Simulation summary

| Compound | Symmetry | System | Theory | Remark | Result | experiment |
|---|---|---|---|---|---|---|
| CaClI | C2/m, No. 12 | [001] axis strained uniaxially by +1.5% | rVV10 | - | volume per atom 34 Å^3/atom | - |
| ordered Cs1.5Rb0.5S | P-4m2, No. 115 | external pressure of 0.5 GPa | DFT (LDA) | - | lowest ω_opt(Γ) (< 0 if imaginary) 42.20 cm^-1 | - |
| ZrNb2Se4Te2 | P3m1 | - | DFT (LDA) | doubtful: it includes the strain energy of another functional's geometry | enthalpy of formation -0.8 eV atom⁻¹ | - |
| FrK3Cl4 | Cmmm, No. 65 | - | r²SCAN+SOC | - | CBM effective mass 0.43 m_e | - |
| HfSiO4 | I41md, No. 109 | - | DFT-PBEsol | doubtful: the cell and its end members may not have kept one structure | SiO2–HfO2 mixing energy (P42/mnm endmembers as reference) 158.8 meV per atom | - |
| KLiCdO2 | P3m1, No. 156 | - | HSEsol | - | calculated lowest direct band-gap energy E_dir 2.603 eV | - |
| CaOsRuO6 | P312, No. 149 | constrained to the SrOsRuO6 lattice | TASK | doubtful | total magnetic moment per atom 0.0 μB/atom | - |
| TaNi2Sn | Fm-3m, No. 225 | - | PET-OMat-S (machine-learned potential) | - | K0 175 GPa | - |
| CdHg3Zn4Se8 | P3m1 | on the lattice of CdHg3Zn4S8 | hybrid DFT (HSE06) | - | calculated lowest direct band-gap energy E_dir 0.912 eV | - |
| CdTiO3 | R3c, No. 161 | constrained to the MgTiO3 lattice | hybrid DFT (HSE06) | - | calculated bandgap energy 4.1 eV | unstrained CdTiO3 (phase not stated): band gap = 2.8 eV |
| AuIn2Sn2Sb | R-3m | - | DFT-PBEsol | - | phonon-limited basal-plane resistivity at 300 K 20.23 μΩ·cm; ρc (phonon-limited, 300 K) 27.61 μΩ·cm; EPC constant λ 1.104; mean free path of electrons at 300 K 4.931 nm | - |
| L11 PdPt | R-3m, No. 166 | - | PET-MAD-S 1.6 (machine-learned potential) | - | enthalpy of formation -0.1 eV atom⁻¹ | - |